Computed values

* tetragonal V3As2O9 (space group P4bm), neutral missing As atom, As-rich: r2SCAN+U formation energy E_f 2.21 eV
* triclinic Zn4GaAl5Se12 (space group P1), neutral missing Zn atom, Zn-rich: r2SCAN+rVV10 formation energy E_f 2.90 eV
* CaPb2MgO6 (space group R3), neutral Mg vacancy, Mg-rich: r2SCAN formation energy E_f 8.85 eV
* trigonal Sc18Hf4Zn41 (space group P3), neutral missing Hf atom, Hf-rich: r2SCAN formation energy E_f 0.27 eV